Calculated properties

cubic Cd₆MnO₈ (Fm3̄m) was studied in hybrid DFT (HSE06), where its theoretical band gap equals 1.70 eV. trigonal CrO₆SrTe (P312) was studied in DFT (r2SCAN), where its largest atomic moment equals 1.63 μB and its magnetisation equals 0.00 T. orthorhombic BF₄In (Pnma) was studied in DFT (r2SCAN), where its electronic permittivity by r2SCAN equals 2.56. Within DD-r2SCANH with spin-orbit coupling, K2HgO2 (I4/mmm) is found to have a theoretical band gap of 4.91 eV.